Simulation summary

[r²SCAN] Sc2S3 (No. 12), (20-3) surface: surface energy σ = 0.52 J/m2
[r²SCAN] WB4 (No. 194), (10-11) surface: surface energy σ = 3.05 J/m2
[r²SCAN] Pm2Si2O7 (No. 14), (10-1) surface: surface energy σ = 0.95 J/m2
[r²SCAN] Sc2ZnO4 spinel, (100) surface: surface energy σ = 1.25 J/m2
[r2SCAN+rVV10] Al3SbTe3 (No. 25), (100) surface: surface energy σ = 0.55 J/m2
[r²SCAN] Au3Ag2Rb (No. 191), (10-10) surface: surface energy σ = 0.60 J/m2
[r²SCAN] BeLi2Te2 (No. 122), (112) surface: surface energy σ = 0.33 J/m2
[r2SCAN+rVV10] Ca2PtInGaAs3 (P3m1), (10-10) surface: surface energy σ = 0.98 J/m2